CdO2Sn (Cm) (Cm order with 33% unlike pairs) was studied in DFT (PBE), where its ρ equals 5.576 g/cm3, its average nearest-neighbor distance equals 2.138 Å, its unit cell dimension a equals 14.92 Å, its lattice parameter b equals 5.687 Å, its unit cell dimension c equals 5.625 Å and its interaxial angle β in the conventional cell equals 99.96 °.
CoCsF4Li (P4/mmm) was studied in DFT (PBE) (remark: not the ground state), where its ρ equals 3.844 g/cm3, its average nearest-neighbor distance equals 2.195 Å, its unit cell dimension a equals 4.084 Å, its unit cell dimension c equals 7.116 Å and its Co-site bond length averaged over the 6 nearest neighbours equals 2.023 Å.
ordered Hf0.5Ti0.5VSi2 (Pmm2) (at 10 GPa) was studied in DFT (PBEsol), where its ρ equals 6.887 g/cm3, its average nearest-neighbor distance equals 2.517 Å and its V-site bond length averaged over the 12 nearest neighbours equals 2.672 Å.
Within DFT (PBE), indium mononitride (P63/mmc) is found to have a ρ of 7.939 g/cm3, an average nearest-neighbor distance of 2.381 Å, a unit cell dimension a of 3.301 Å, a unit cell dimension c of 5.712 Å and a shortest In nearest-neighbor distance of 2.381 Å. As measured, InN (P63mc) has a density of 6.81 g/cm³ (298 K).
Sc2AlN3 (C2/m) was studied in DFT (PBE), where its ρ equals 4.140 g/cm3, its average nearest-neighbor distance equals 2.142 Å, its unit cell dimension a equals 16.10 Å, its lattice parameter b equals 3.101 Å, its unit cell dimension c equals 5.407 Å and its interaxial angle β in the conventional cell equals 109.2 °.
Within DFT (PBE), Mn5Si3-type Si3Zr5 (P63/mcm) is found to have a ρ of 5.804 g/cm3, an average nearest-neighbor distance of 2.752 Å, a unit cell dimension a of 8.000 Å, a unit cell dimension c of 5.579 Å and an average distance from the Zr site to the atoms in its nearest-neighbour shell of 3.128 Å. Experimentally, it has a density of 5.9 g/cm³ and a = 7.89, c = 5.56 Å (D8_8).
BeCdSSe (P3m1) was studied in DFT (PBEsol), where its ρ equals 4.705 g/cm3, its average nearest-neighbor distance equals 2.285 Å, its unit cell dimension a equals 3.798 Å, its unit cell dimension c equals 6.567 Å and its Be-site bond length averaged over the 4 nearest neighbours equals 2.252 Å.
L12 FeNi3 (Pm-3m) (+0.5% uniaxial strain along [001]) was studied in DFT (PBEsol), where its ρ equals 9.067 g/cm3, its average nearest-neighbor distance equals 2.462 Å, its shortest bond length from Fe to its first coordination sphere equals 2.462 Å, its longest Fe–neighbour distance in the first coordination sphere equals 2.470 Å and its average Poisson strain equals -0.176 %.
Within DFT (r2SCAN), B2 rhodium aluminide (Pm-3m) is found to have a ρ of 8.169 g/cm3, an average nearest-neighbor distance of 2.579 Å, a unit cell dimension a of 2.978 Å and a Rh-site bond length averaged over the 8 nearest neighbours of 2.579 Å. In experiments on RhAl (Pm-3m), the density is 8.1 g/cm³ (X-ray) and a = 2.98 Å (CsCl type).
Within DFT (PBE), Ag9InSb2 (P-6m2) is found to have a ρ of 9.114 g/cm3, an average nearest-neighbor distance of 2.943 Å, a unit cell dimension a of 3.125 Å, a unit cell dimension c of 28.63 Å and a Sb-site bond length averaged over the 12 nearest neighbours of 3.126 Å.
Within DFT (PBE), BiHf6Sb (P-6m2) is found to have a ρ of 13.16 g/cm3, an average nearest-neighbor distance of 3.090 Å, a unit cell dimension a of 6.273 Å, a unit cell dimension c of 5.189 Å and a Hf-site bond length averaged over the 12 nearest neighbours of 3.147 Å.
Within DFT (PBEsol), BaSrHf2O6 (Fm-3m) is found to have a ρ of 8.012 g/cm3, an average nearest-neighbor distance of 2.234 Å, a unit cell dimension a of 8.252 Å and a Hf-site bond length averaged over the 6 nearest neighbours of 2.063 Å.
CGeO4 (P2) was studied in DFT (PBEsol), where its ρ equals 4.054 g/cm3, its average nearest-neighbor distance equals 1.482 Å, its unit cell dimension a equals 5.057 Å, its lattice parameter b equals 4.377 Å, its unit cell dimension c equals 8.253 Å and its interaxial angle β in the conventional cell equals 91.43 °.
Within DFT (PBE), Mg4CdS5 (R3m) is found to have a ρ of 2.598 g/cm3, an average nearest-neighbor distance of 2.472 Å, a unit cell dimension a of 4.060 Å, a unit cell dimension c of 49.69 Å and a S-site bond length averaged over the 4 nearest neighbours of 2.486 Å.
Within DFT (PBE), Cu3In2Ni3 (R-3m) is found to have a ρ of 9.013 g/cm3, an average nearest-neighbor distance of 2.579 Å, a unit cell dimension a of 4.267 Å, a unit cell dimension c of 20.90 Å and an In-site bond length averaged over the 14 nearest neighbours of 2.787 Å.
O5SnTe (Pnma) was studied in DFT (PBE), where its ρ equals 4.152 g/cm3, its average nearest-neighbor distance equals 1.862 Å, its unit cell dimension a equals 12.41 Å, its lattice parameter b equals 5.848 Å, its unit cell dimension c equals 7.191 Å and its Te-site bond length averaged over the 4 nearest neighbours equals 1.837 Å.